Compound; Space group; System; Method; Remark; Result
CuAu-type NiPt; -; -; EAM (force field); -; volume 12.6 Å³ per atom
monoclinic Au2PTe3I2; Pm; -; PET-OMAD-S (machine-learned potential); doubtful: the cell and its end members may not have kept one structure; energy of mixing from AuTe2I and AuP2I in the Pmma structure 4.552 meV/atom
tetragonal PdPt5GeSi5; P4mm; neutral vacancy on the silicon sublattice (site 3 of 5), 48-atom cell, from the pure elements; r2SCAN; -; defect formation energy 0.40 eV
monoclinic GaAl2 (001) surface; C2/c; 4.6 Å film; LDA; doubtful: it includes the strain energy of another functional's geometry; surface energy 0.85 J/m²